## BBaS₃ [#1]
HSE06, on the structure from r2SCAN+rVV10 results
ion-clamped dielectric constant from the HSE06 hybrid functional: 4.25

## CaGe₄O₉ [#5]
r2SCAN+rVV10 results
formation energy: -2.12 eV atom⁻¹

## CaFe2O4-type BaDy₂O₄
r2SCAN0 results
optical dielectric constant: 3.71
min ω_opt(Γ): 52 cm^-1
highest zone-centre phonon wavenumber with the longitudinal-optical (LO) correction: 599 cm^-1

## ordered YMg₁.₅Zn₁.₅ [#160], (123̄8) surface
r²SCAN results
surface formation energy: 1.23 J m⁻²

## In3GaO6 [R-3]
r²SCAN results
shear modulus of elasticity: 71 GPa
Young's modulus (Y): 189 GPa

## Nb₅Se₄ [#87]
G0W0@r2SCAN results
hot-electron lifetime at 2 eV (G0W0): 6.2 fs
G0W0 electron inelastic scattering length at 2 eV: 1.5 nm
G0W0 electron inelastic scattering length at 5 eV: 0.6 nm
τ_h at 2 eV (G₀W₀): 6.8 fs
inelastic mean free path (IMFP) of 2 eV holes from G₀W₀: 1.6 nm

## Al₄B₆O₁₅ [#146]
r²SCAN results
ρ: 2.80 g/cm3
formation energy with respect to competing phases: -6 meV per atom
cohesive energy of the solid: 6.65 eV atom⁻¹

## Al₅Si [#65]
phonons alone in r2SCAN, at 300 K results
r2SCAN electron mean free path at room temperature, including any spin-orbit correction: 13.4 nm
electron-phonon resistivity ρ_e-ph at room temperature: 4.85 μΩ cm

## BiO₆ScTe [#163]
r²SCAN results
formation energy: -1.98 eV atom⁻¹

## KLaO₆SrW [#134]
HSE06 results
calculated minimum direct band gap: 4.06 eV
calculated energy gap including spin-orbit interaction: 4.04 eV
ρ: 6.01 g/cm3
formation energy with respect to competing phases: 65 meV per atom

## Ni6ZnSn [P-6m2]
r²SCAN results
calculated bandgap: 0.00 eV

## Br₁₂MnTb₇ [#148]
r²SCAN results
shear modulus of elasticity: 13 GPa
Young's modulus (Y): 32 GPa

## BiInTe [#62]
r²SCAN results
magnetic moment: 0.00 μB per atom

## AgIn₃Zr₄ [#139]
r²SCAN results
shear modulus of elasticity: 40 GPa
Young's modulus (Y): 105 GPa

## AgSn₄ [#68], (0 4 1) surface
r²SCAN results
E_vac − E_F: 4.17 eV

## scheelite GeHfO₄
DD-r2SCANH with spin-orbit coupling results
calculated bandgap: 7.21 eV